First-principles data

compound	case	theory	remark	result
a-SiO2 with a Si-CH3 coverage of 4.1 nm⁻²	bis(ethylbenzene)molybdenum adsorbed, supercell area of 1.45 nm²	r2SCAN+rVV10	not checked against measurements; one patch of a glass that a learned potential made; the slab may have a lower form	molecular adsorption energy (negative if bound) -0.71 eV
clean W(110)	reaction MoCl5 → MoCl4* + Cl* at a full inhibitor layer of 1,2-ethanedithiol (bound by ethanedithiol → C2H5S2* + ½ H2; 3.4 per nm²), less one molecule per cell,, supercell area of 1.48 nm²	r2SCAN+rVV10	an unconfirmed saddle; other bonds change too; the inhibitors move aside, over an unknown barrier	Bader charge of the reacting Mo atom at the transition state 1.01 e; Bader charge of the reacting Cl atom at the transition state -0.61 e
clean TiN(100) surface	reaction NiCp2 → C10H9Ni* + H* (by C-H scission, with the H going to the surface's N; NiCp2 = bis(cyclopentadienyl)nickel), supercell area of 1.16 nm²	rev-vdW-DF2//r2SCAN+rVV10	r2SCAN+rVV10 missed its lab check on barriers; a higher saddle may lie on the way; a lower path may exist; the adsorbed molecule has a nearly broken bond	activation barrier (from the adsorbed state) 1.50 eV
rutile SnO2(110), hydroxylated (terminal OH: 4.7 nm⁻², bridging OH: 4.7 nm⁻²)	reaction O-H* + Ru(EtCp)2 → O-Ru(EtCp)* + EtCpH (Ru(EtCp)2 = bis(ethylcyclopentadienyl)ruthenium) at a full inhibitor layer of (dimethylamino)trimethylsilane (bound by SiMe3(NMe2) + H* → SiC3H9* + C2H7N; 2.3 per nm²), supercell area of 1.29 nm²	optB88-vdW//r2SCAN+rVV10	not checked against measurements; from a constrained structure, not a true saddle; its electronic state is in doubt; sensitive to the slab's thickness	transition-state energy (relative to the separated reactants) 4.95 eV; activation barrier (from the adsorbed state) 5.64 eV; shift of the transition-state energy by the inhibitor (inhibited less uninhibited surface, each at its best site) 4.11 eV